First-principles data

* Chevrel-phase Mo6US8, biaxially strained by +2% in the (10-10) plane: DFT (PBEsol) magnetization M 0.13 μB per atom
* strontium lanthanum iron oxide Sr2LaFe3O9 (P-3m1, no. 164), biaxially strained by -0.5% in the (0001) plane: r2SCAN meta-GGA magnetization M 0.80 μB per atom
* HoCo3Cu2 (P6/mmm): DFT-LDA magnetization M 1.33 μB per atom
* Cr3Ti4C2N5 (R3m, no. 160), cell parameters taken from Hf4Cr3C2N5: r2SCAN meta-GGA magnetization M 0.57 μB per atom
* Fe2CoMn3 intermetallic (P2/m, no. 10), external pressure of 12 GPa: AM05 magnetization M 0.00 μB per atom
* MnCoFe2Ni2 intermetallic (P2/m, no. 10), cell parameters taken from MnCoPt2Ni2: BLYP magnetization M 1.89 μB per atom
* CuP2MoSe6 (C2, no. 5): optPBE-vdW magnetization M 0.30 μB per atom
* europium mercury tin selenide EuHgSnSe4 (Ama2, no. 40): PBE+U magnetization M 1.00 μB per atom
* RuFeCoGa intermetallic (P-42m, no. 111): HSE06 hybrid DFT magnetization M 1.28 μB per atom
* silver manganese sulfide AgMnS2 (P6_3/mmc, no. 194): HSE06 hybrid DFT magnetization M 0.50 μB per atom
* Mo3Pt12Al (P4/mmm): r2SCAN meta-GGA magnetization M 0.34 μB per atom
* iron nickel selenide FeNi2Se4 (C2/m, no. 12), up-up-down spin configuration: DFT (PBEsol) magnetization M 0.01 μB per atom
* MnFeAu4Zn2 intermetallic (P4/mmm, no. 123): r2SCAN meta-GGA magnetization M 0.93 μB per atom
* MnFe8Pt2Pd intermetallic (Amm2, no. 38), +2.25% [001]/[010] shear strain: r²SCAN+rVV10 (remark: not the ground state) magnetization M 2.39 μB per atom
* ScCo intermetallic (Cmcm, no. 63), cell parameters taken from YCo: r2SCAN meta-GGA magnetization M 0.34 μB per atom
* hafnium vanadium bromide HfVBr6 (P-31m, no. 162), parallel spins: TASK magnetization M 0.38 μB per atom
* MnFePtNi intermetallic (Pmmm, no. 47): AM05 magnetization M 1.41 μB per atom
* Ba3CoV2O9 (P-3m1), on the lattice of Ba3CoNb2O9: r2SCAN meta-GGA magnetization M 0.20 μB per atom
* Co2Ag2CuIr (C2/m): HSEsol magnetization M 0.86 μB per atom
* Co2PtCu4 intermetallic (Imm2, no. 44): BEEF-vdW magnetization M 0.51 μB per atom
* C8H20AsLiO4 (C2/c, no. 15), external pressure of 6 GPa: HSE06+D3(BJ) magnetization M 0.06 μB per atom
* cubic VSrO3 (Pm-3m, no. 221): r²SCAN+SOC magnetization M 0.20 μB per atom
* IrNi3Co6Al2 intermetallic (P3m1, no. 156): r2SCAN meta-GGA magnetization M 1.00 μB per atom
* Mn2NiSn3 intermetallic (Cmmm, no. 65): DFT (PBEsol) magnetization M 0.65 μB per atom
* CmPt2 (Fd-3m, no. 227): HSE06 hybrid DFT magnetization M 2.37 μB per atom
* Nb5Fe4Au intermetallic (P4/mmm, no. 123): HSE06 hybrid DFT (remark: doubtful) magnetization M 0.55 μB per atom
* iron silicide Fe2Si (P-62m, no. 189), external pressure of 6 GPa: DFT (PBEsol) magnetization M 1.10 μB per atom
* MnIr8 intermetallic (I4/mmm, no. 139): DFT-LDA magnetization M 0.14 μB per atom
* Be12V intermetallic (I4/mmm, no. 139): r2SCAN meta-GGA magnetization M 0.05 μB per atom
* CoCu5Pd3 intermetallic (Imm2, no. 44): r2SCAN meta-GGA magnetization M 0.28 μB per atom
* calcium iron ruthenium selenide Ca3FeRuSe8 (R3m, no. 160): r2SCAN meta-GGA magnetization M 0.29 μB per atom
* V2W2STe7 (P3m1, no. 156), biaxially strained by -2% in the (0001) plane: rev-vdW-DF2 magnetization M 0.14 μB per atom